Computed values

| crystal | space group | case | theory | remark | result |
|---|---|---|---|---|---|
| orthorhombic lithium barium iodide Li₂BaI₄ | Pnma | (111) slab | r2SCAN+rVV10 | perhaps lowered by a distortion | surface energy σ 0.28 J m⁻² |
| Ta8Nb2Hg4C5 | R-3m | - | DFT (r2SCAN) | - | mass density 13.71 g/cm³; energy above the lowest-energy combination of other phases 27 meV per atom; crystal binding energy relative to isolated atoms 6.64 eV atom⁻¹; DOS(E_F) 0.33 per eV per atom |
| tetragonal vanadium gallium germanide V₄GaGe₃ | I4/mcm | - | DFT (LDA) | - | ΔH_f -0.23 eV atom⁻¹ |
| monoclinic zirconium pyroarsenate (ZrAs₂O₇) | P2₁ | neutral oxygen vacancy (V_O), O-rich chemical potentials | DFT (r2SCAN) | - | defect formation energy 2.41 eV |